Calculated properties

According to rVV10, the point defect S_Pt (q = 0) in TiPtS4 in P-3m1, no. 164 (36-atom cell) has a density of states within about 0.4 eV of the Fermi level of 0.295 states/eV per atom.
According to OFR2, a neutral N interstitial in Nb4AlB in P4/mcc (24-atom cell) has a density of states within about 0.4 eV of the Fermi level of 0.519 states/eV per atom.
According to DFT-r2SCAN, a neutral Ir vacancy in Ba2IrPtGe in P4/nmm (30-atom cell) has a density of states within about 0.4 eV of the Fermi level of 0.413 states/eV per atom.
At the GAM level, Cd substituting for Mg in Ca2MgCu2 in P-3m1 (1 in 6) (remark: doubtful: it relaxed to a cell whose proportions differ from the given one's by over 8%) shows a density of states within about 0.4 eV of the Fermi level of 0.692 states/eV per atom.
According to HISS, Ba6PtSb2 in P31m, no. 157 has a density of states within about 0.4 eV of the Fermi level of 0.706 states/eV per atom.
At the DFT-HSE06 level, the point defect V_F (q = 0) in PdNF in P-1, no. 2 (36-atom cell) shows a density of states within about 0.4 eV of the Fermi level of 0.153 states/eV per atom.
According to rMS-RPBEl, A15 V3Au in Pm-3n has a density of states within about 0.4 eV of the Fermi level of 1.354 states/eV per atom.
At the DFT-r2SCAN level, the point defect Na_Cu in L12-ordered Au3Cu (1 in 8) shows a density of states within about 0.4 eV of the Fermi level of 0.276 states/eV per atom.
According to DFT-r2SCAN, the point defect Ga_B in Ta3B2 in P4/mbm, no. 127 (25% Ga) (remark: doubtful: the average over energy may be far from the value at the Fermi level itself, and can even change the other way) has a density of states within about 0.4 eV of the Fermi level of 0.312 states/eV per atom.
At the DFT-r2SCAN level, the point defect C_i (q = 0) in Nb3W5 in Im-3m, no. 229 (32-atom cell) shows a density of states within about 0.4 eV of the Fermi level of 0.466 states/eV per atom.
At the r²SCAN+D3(BJ)-ATM+SOC level, Cu9ZnGa2 in P4/mmm, no. 123 shows a density of states within about 0.4 eV of the Fermi level of 0.276 states/eV per atom.
According to DFT-HSE06, the point defect V_Si (q = 0) (site 7 of 8) in SnGeSi4 in P3m1, no. 156 (36-atom cell) has a density of states within about 0.4 eV of the Fermi level of 0.108 states/eV per atom.